At the DFT (r2SCAN) level, ordered Mg$_{0.5}$Zn$_{0.5}$S in I$\bar{4}$2d, tetragonal shows an E$_{f}$ of -1.31 eV/atom. According to SevenNet-0 (machine-learned potential), NaSe3 in Imm2 (remark: without LO-TO splitting) has a highest-frequency Γ mode without LO–TO splitting of 252 cm-1. At the DFT (LDA) level, Ti$_{2}$SiC in P4/mmm, tetragonal shows a wavenumber of the lowest-lying optical phonon at the Brillouin zone centre (negative if imaginary) of 77.41 cm-1. According to HSE06@PBE, CaMg$_{2}$Sb$_{2}$ (calcium magnesium antimonide) in P$\bar{3}$m1, trigonal (P = 8 GPa) has a calculated energy band gap of 1.00 eV. According to DFT (r2SCAN), ordered CdSn$_{0.5}$Ge$_{0.5}$P$_{2}$ in I$\bar{4}$, tetragonal (+3.6% biaxial strain parallel to (100), zero out-of-plane strain) has a wavenumber of the lowest-lying optical phonon at the Brillouin zone centre (negative if imaginary) of 64.76 cm-1. At the optB88-vdW level, Na$_{2}$Ga$_{2}$O$_{2}$SSe in Pm, monoclinic ((001) plane strained biaxially by +2%) shows a calculated smallest direct gap of 2.352 eV. At the DFT (LDA) level, Ba$_{2}$CaSeO$_{6}$ in Fm$\bar{3}$m, cubic shows an E$_{f}$ of -2.63 eV/atom. According to DFT (r2SCAN), intermetallic MoMnIrNi in Pmmm, orthorhombic (remark: doubtful) has a crystal density of 12.63 g/cc, an average distance from each atom to its closest neighbor of 2.642 Å, a cell length a of 3.726 Å, a b-axis lattice constant of 3.747 Å, a lattice constant c of 3.784 Å and a mean Mo-site bond distance (CN = 12) of 2.654 Å.